Computed values

OH-covered amorphous SiO$_{2}$ (4.1 nm⁻²), etch step (*O)3Si(OH) + HF(g) + H2O(g) → (*O)2SiF(OH) + *OH + H2O(g) (HF breaking the Si-O back bond, with H2O as the proton's relay), Si site with initial Si–O bond lengths of 1.60, 1.63, 1.64 and 1.64 Å, cell area 1.45 nm² by HSE06-D3(BJ)//r²SCAN+rVV10 (remark: r2SCAN+rVV10 missed its lab check on barriers; a better way to the gas may need less; a higher saddle may lie on the way; one patch of a glass that a learned potential made; one site of one small amorphous model; the surface is metastable, as it has a lower form) → overall activation barrier including product desorption (maximum energy increase from any state to a subsequent one) 1.53 eV